Simulation summary

r²SCAN+rVV10 predicts that melt-quenched amorphous aluminum magnesium zirconium oxide (Mg/(Al+Mg+Zr) = 0.21, Zr/(Al+Mg+Zr) = 0.16) (remark: a learned potential made the glass) has a harmonic specific heat at 100 K of 0.213 kJ/(kg K), a harmonic specific heat at 150 K of 0.370 kJ/(kg K), a harmonic specific heat at 200 K of 0.505 kJ/(kg K), a harmonic specific heat at 250 K of 0.614 kJ/(kg K), a harmonic specific heat at 300 K of 0.697 kJ/(kg K) and a harmonic specific heat at 400 K of 0.809 kJ/(kg K).

r2SCAN predicts that a-Co–B (86 at.% Co and 14 at.% B) (remark: a learned potential made the glass) has a harmonic specific heat at 100 K of 0.230 kJ/(kg K), a harmonic specific heat at 150 K of 0.319 kJ/(kg K), a harmonic specific heat at 200 K of 0.370 kJ/(kg K), a harmonic specific heat at 250 K of 0.401 kJ/(kg K), a harmonic specific heat at 300 K of 0.420 kJ/(kg K) and a harmonic specific heat at 400 K of 0.443 kJ/(kg K).

r²SCAN+rVV10 predicts that melt-quenched amorphous silicon boron germanium oxide (B/(Si+B+Ge) = 0.19, Ge/(Si+B+Ge) = 0.15) (remark: a learned potential made the glass; the cells have voids) has a harmonic specific heat at 100 K of 0.264 kJ/(kg K), a harmonic specific heat at 150 K of 0.400 kJ/(kg K), a harmonic specific heat at 200 K of 0.514 kJ/(kg K), a harmonic specific heat at 250 K of 0.611 kJ/(kg K), a harmonic specific heat at 300 K of 0.692 kJ/(kg K) and a harmonic specific heat at 400 K of 0.819 kJ/(kg K).

r²SCAN+rVV10 predicts that amorphous La67Mg23Hf10 oxide (remark: a learned potential made the glass) has a harmonic specific heat at 500 K of 0.405 kJ/(kg K) and a harmonic specific heat at 600 K of 0.414 kJ/(kg K).

r2SCAN predicts that a-Co–Fe–Nb–P (48 at.% Co, 30 at.% Fe, 11 at.% Nb and 11 at.% P) (remark: a learned potential made the glass) has a harmonic specific heat at 500 K of 0.412 kJ/(kg K) and a harmonic specific heat at 600 K of 0.416 kJ/(kg K).

r²SCAN+rVV10 gives melt-quenched amorphous titanium bismuth oxide (Bi/(Ti+Bi) = 0.1) (remark: a learned potential made the glass) a harmonic specific heat at 500 K of 0.686 kJ/(kg K) and a harmonic specific heat at 600 K of 0.711 kJ/(kg K).

r²SCAN+rVV10 gives melt-quenched amorphous Sn–Ge–Te–Se (11 at.% Sn, 12 at.% Ge, 39 at.% Te and 38 at.% Se) (remark: a learned potential made the glass) a harmonic specific heat at 100 K of 0.188 kJ/(kg K), a harmonic specific heat at 150 K of 0.215 kJ/(kg K), a harmonic specific heat at 200 K of 0.227 kJ/(kg K), a harmonic specific heat at 250 K of 0.233 kJ/(kg K), a harmonic specific heat at 300 K of 0.237 kJ/(kg K) and a harmonic specific heat at 400 K of 0.240 kJ/(kg K).

r²SCAN+rVV10 predicts that melt-quenched amorphous AlLaMgON (23.5 at.% Al, 9.8 at.% La, 9.4 at.% Mg, 53.3 at.% O and 4 at.% N) (remark: a learned potential made the glass) has a harmonic specific heat at 100 K of 0.206 kJ/(kg K), a harmonic specific heat at 150 K of 0.327 kJ/(kg K), a harmonic specific heat at 200 K of 0.426 kJ/(kg K), a harmonic specific heat at 250 K of 0.504 kJ/(kg K), a harmonic specific heat at 300 K of 0.563 kJ/(kg K) and a harmonic specific heat at 400 K of 0.642 kJ/(kg K).

r²SCAN+rVV10 predicts that melt-quenched amorphous C:H (43 at.% H, ρ = 1.752 g/cm³) (remark: a learned potential made the glass) has a harmonic specific heat at 100 K of 0.263 kJ/(kg K), a harmonic specific heat at 150 K of 0.454 kJ/(kg K), a harmonic specific heat at 200 K of 0.646 kJ/(kg K), a harmonic specific heat at 250 K of 0.841 kJ/(kg K), a harmonic specific heat at 300 K of 1.04 kJ/(kg K) and a harmonic specific heat at 400 K of 1.41 kJ/(kg K).

r²SCAN+rVV10 gives amorphous Sb21S79 (remark: a learned potential made the glass) a harmonic specific heat at 100 K of 0.281 kJ/(kg K), a harmonic specific heat at 150 K of 0.354 kJ/(kg K), a harmonic specific heat at 200 K of 0.397 kJ/(kg K), a harmonic specific heat at 250 K of 0.424 kJ/(kg K), a harmonic specific heat at 300 K of 0.442 kJ/(kg K) and a harmonic specific heat at 400 K of 0.461 kJ/(kg K).

r²SCAN+rVV10 predicts that melt-quenched amorphous B:H (25 at.% H, ρ = 1.286 g/cm³) (remark: a learned potential made the glass) has a harmonic specific heat at 500 K of 2.00 kJ/(kg K) and a harmonic specific heat at 600 K of 2.20 kJ/(kg K).

r²SCAN+rVV10 gives melt-quenched amorphous ZTO (Sn:Zn = 54:46) (remark: a learned potential made the glass) a harmonic specific heat at 500 K of 0.481 kJ/(kg K) and a harmonic specific heat at 600 K of 0.496 kJ/(kg K).

r²SCAN+rVV10 gives melt-quenched amorphous Ge–Sb–Se–S (18 at.% Ge, 45 at.% Sb, 6 at.% Se and 31 at.% S) (remark: a learned potential made the glass) a harmonic specific heat at 100 K of 0.205 kJ/(kg K), a harmonic specific heat at 150 K of 0.245 kJ/(kg K), a harmonic specific heat at 200 K of 0.266 kJ/(kg K), a harmonic specific heat at 250 K of 0.277 kJ/(kg K), a harmonic specific heat at 300 K of 0.284 kJ/(kg K) and a harmonic specific heat at 400 K of 0.292 kJ/(kg K).

r²SCAN+rVV10 gives amorphous Ge44Si21Te23Se12 (remark: a learned potential made the glass) a harmonic specific heat at 500 K of 0.316 kJ/(kg K) and a harmonic specific heat at 600 K of 0.318 kJ/(kg K).

r²SCAN+rVV10 predicts that melt-quenched amorphous SiAlON (32.5 at.% Si, 3.6 at.% Al, 51.1 at.% O and 12.8 at.% N) (remark: a learned potential made the glass) has a harmonic specific heat at 500 K of 0.971 kJ/(kg K) and a harmonic specific heat at 600 K of 1.04 kJ/(kg K).

r²SCAN+rVV10 predicts that melt-quenched amorphous AlSiHfON (16 at.% Al, 13.7 at.% Si, 8.4 at.% Hf, 48.8 at.% O and 13 at.% N) (remark: a learned potential made the glass) has a harmonic specific heat at 500 K of 0.628 kJ/(kg K) and a harmonic specific heat at 600 K of 0.663 kJ/(kg K).